DFT results

In-Zn-O in the amorphous phase (In:Zn at. ratio 1:2), In atom (bonded to 6 O at 2.13 to 2.47 Å), defect-free, melt-quenched sample 7 by HSE06 on r2SCAN geometries (remark: such values missed their lab check, which had only other elements; a learned potential made the glass) -> quadrupole coupling C_Q of ¹¹⁵In 246 MHz
regular silicon-silicon bond with extra nitrogen close to the interface between SiO₂ and Si(001) (model 2), depth in Si = 1.9 Å, relative to interface 1 by DFT-HSE06 (remark: one site in one model; the defect moves or rebonds away from this site; not checked against measurements) -> passivation reaction energy (negative if exothermic) exchanging atoms with N2 molecules (Fermi level at mid-gap of Si) -1.13 eV, passivation reaction energy (negative if exothermic) from NH3, releasing 3/2 H2 (Fermi level at mid-gap of Si) -0.02 eV